BEEF-vdW predicts that ordered Si₀.₅Sn₀.₅ (#82) (under biaxial strain of +1.6% in the (001) plane) (remark: doubtful: the gap is so narrow that the bands may be inverted) has an electron band mass of 0.02 m_0.
hybrid DFT (HSE06) predicts that AgAlSiS4 (I-4) has an electron band mass of 0.36 m_0.
In experiments on Nb2O5 (α), the electron mass is 4 m_e (oxygen-deficient, n-type, Seebeck effect). BEEF-vdW gives N-diniobium pentoxide ((001) in-plane biaxial strain of -3.6%, no out-of-plane cell relaxation) an electron band mass of 0.83 m_0.
rSCAN gives LaBiO₃ (lanthanum bismuth oxide) (#164) an electron band mass of 0.86 m_0.
TASK predicts that GaCuSi₂O₆ (#146) (under biaxial strain of -2% in the (0001) plane) has an electron band mass of 0.43 m_0.
DFT (PBEsol) predicts that Si2CN4 (Aea2) has an electron band mass of 1.01 m_0.
DFT (PBEsol) gives ordered Hf₀.₅Ti₀.₅SiC₂ (#156) an electron band mass of 0.59 m_0.
DFT (r2SCAN) predicts that Mg₃BeS₂Se₂ (#160) (under biaxial strain of -1.5% in the (101̄0) plane) has an electron band mass of 0.28 m_0.
TM predicts that Li₅RuO₄ (lithium ruthenium oxide) (#12) has an electron band mass of 1.82 m_0.
GAM predicts that AlGa₆P₆Sb (#160) (remark: doubtful: the gap is so narrow that the bands may be inverted) has an electron band mass of 0.19 m_0.
DFT (r2SCAN) predicts that HfAu₂S₂Se (#12) has an electron band mass of 0.54 m_0.
hybrid DFT (HSE06) gives ZnGa₂SnO₆ (zinc gallium tin oxide) (#146) ([112̄0] axis strained uniaxially by +3%) an electron band mass of 0.24 m_0.
In experiments on SiO2 (amorphous), the electron mass is 0.5 m_e (film, tunnelling effective mass, thermally grown thin oxide, Fowler-Nordheim tunnelling). DFT (PBEsol) predicts that coesite (silicon(IV) oxide) ([001] axis strained uniaxially by -1.6%) has an electron band mass of 0.47 m_0.
rSCAN predicts that Li₂MgSnSe₄ (lithium magnesium tin selenide) (#82) has an electron band mass of 0.34 m_0.
optB88-vdW gives ordered Y₃Sc₀.₅In₀.₅N₄ (#10) an electron band mass of 0.24 m_0.
r²SCAN+D3(BJ) gives C18H10S4 (P-1) an electron band mass of 2.19 m_0.
HSE06+D3 predicts that thiourea phase V (thiocarbamide) ([001] axis strained uniaxially by +1.2%) has an electron band mass of 1.32 m_0.
DFT (r2SCAN) gives VS₂H (#160) ([11̄00] axis strained uniaxially by +1%) (remark: doubtful) an electron band mass of 0.98 m_0.
TASK predicts that K2Au2HfTe4 (C222) (remark: doubtful) has an electron band mass of 0.37 m_0.
TASK predicts that Al₄N₃P (#8) has an electron band mass of 0.33 m_0.
DFT-LDA predicts that ordered MgSe₀.₅S₀.₅ (#115) ([100] axis strained uniaxially by -1%) has an electron band mass of 0.23 m_0.
mBEEF gives Sr₂ZnH₆ (strontium zinc hydride) (#164) an electron band mass of 0.39 m_0.
DFT-LDA gives SnPb₂MgTe₃S (#6) (remark: doubtful) an electron band mass of 0.24 m_0.
rVV10 predicts that CH4N2Se (Pmc21) (+3.6% shear strain between [100] and [001]) has an electron band mass of 2.24 m_0.
DFT-LDA predicts that c-boron monoarsenide has an electron band mass of 0.29 m_0.
DFT (r2SCAN) gives Cs2NaAlI6 (P-3m1) an electron band mass of 0.54 m_0.
GFN1-xTB (tight binding) predicts that WMo₂Se₆ (tungsten molybdenum selenide) (#187) (remark: doubtful: it relaxed to a cell whose proportions differ from the given one's by over 8%) has an electron band mass of 1.12 m_0.
DFT (r2SCAN) gives RbIF₆ (#166) (remark: doubtful) an electron band mass of 4.09 m_0.
MS2 predicts that MgSc₂SnO₆ (magnesium scandium tin oxide) (#164) has an electron band mass of 0.53 m_0.
DFT (PBEsol) predicts that ordered Ba₀.₇₅Sr₀.₂₅O (#38) has an electron band mass of 0.44 m_0.
DFT (PBEsol) gives ZnLi₂Br₂I₂ (#1) an electron band mass of 0.36 m_0.
DFT (r2SCAN) predicts that NaSbV₄O₁₂ (#2) (under biaxial strain of +2% in the (001) plane) has an electron band mass of 3.14 m_0.